Calculated properties

| compound | space group | method | result |
|---|---|---|---|
| ZrSiSe | P4/nmm | r²SCAN | ratio of the second-greatest to the greatest of the three principal plasma energies 1; share of sunlight that a flat surface absorbs 54 %; transmittance of daylight through a film 10 nm thick 31 %; plasmonic quality −ε1/ε2 at 633 nm 0.00; reflectance at 633 nm 42 %; contrast of the reflectance between polarisations at 633 nm 0 points |
| Se₄Zr₃ | Cmmm | r2SCAN+rVV10 | ratio of the second-greatest to the greatest of the three principal plasma energies 0.75; share of sunlight that a flat surface absorbs 44 %; transmittance of daylight through a film 10 nm thick 65 %; plasmonic quality −ε1/ε2 at 633 nm 0.89; reflectance at 633 nm 55 %; contrast of the reflectance between polarisations at 633 nm 14 points |
| Ba5Pd6 | Cmmm | r²SCAN | ratio of the second-greatest to the greatest of the three principal plasma energies 0.58; share of sunlight that a flat surface absorbs 54 %; transmittance of daylight through a film 10 nm thick 38 %; plasmonic quality −ε1/ε2 at 633 nm 0.00; reflectance at 633 nm 42 %; contrast of the reflectance between polarisations at 633 nm 13 points |
| BiTe | Fm-3m | r2SCAN+rVV10 | ratio of the second-greatest to the greatest of the three principal plasma energies 1; share of sunlight that a flat surface absorbs 10 %; plasmonic quality −ε1/ε2 at 350 nm 2.72; reflectance at 350 nm 81 %; contrast of the reflectance between polarisations at 350 nm 0 points |
| BaPd2Al2 | P4/nmm | r²SCAN | ratio of the second-greatest to the greatest of the three principal plasma energies 1; share of sunlight that a flat surface absorbs 30 %; transmittance of daylight through a film 10 nm thick 40 %; plasmonic quality −ε1/ε2 at 633 nm 1.02; reflectance at 633 nm 69 %; contrast of the reflectance between polarisations at 633 nm 12 points |
| Se₂SnY₂ | P4/nmm | r²SCAN | ratio of the second-greatest to the greatest of the three principal plasma energies 1; share of sunlight that a flat surface absorbs 54 %; transmittance of daylight through a film 10 nm thick 51 %; plasmonic quality −ε1/ε2 at 633 nm 0.00; reflectance at 633 nm 38 %; contrast of the reflectance between polarisations at 633 nm 8 points |
| HfNb₄S₁₈Ti | Pm | r²SCAN | ratio of the second-greatest to the greatest of the three principal plasma energies 0.37; share of sunlight that a flat surface absorbs 58 %; transmittance of daylight through a film 10 nm thick 57 %; plasmonic quality −ε1/ε2 at 633 nm 0.00; reflectance at 633 nm 39 %; contrast of the reflectance between polarisations at 633 nm 29 points |
| Ca8Mg2NiPt | P-4m2 | r²SCAN | ratio of the second-greatest to the greatest of the three principal plasma energies 1; share of sunlight that a flat surface absorbs 30 %; transmittance of daylight through a film 10 nm thick 47 %; plasmonic quality −ε1/ε2 at 633 nm 1.24; reflectance at 633 nm 72 %; contrast of the reflectance between polarisations at 633 nm 0 points |